First-principles data

PBEsol run on Al3Sc [Pm-3m], Mo randomly substituted for Sc, 2.9 defects per 100 lattice sites, i.e. 12% of the Sc sublattice finished: typical nearest-neighbour Mo–Mo separation = 5.24 Å, typical shortest Mo–Sc distance for each Mo atom = 3.95 Å, typical shortest Mo–Al distance for each Mo atom = 2.74 Å, typical nearest-neighbour Sc–Sc separation = 4.03 Å, typical shortest Sc–Al distance for each Sc atom = 2.85 Å, typical nearest-neighbour Al–Al separation = 2.85 Å
PBEsol run on Ir [Fm-3m], randomly placed Mo atoms on Ir sites, 5.8 per 100 lattice sites finished: typical nearest-neighbour Mo–Mo separation = 3.48 Å, typical shortest Mo–Ir distance for each Mo atom = 2.67 Å, typical nearest-neighbour Ir–Ir separation = 2.69 Å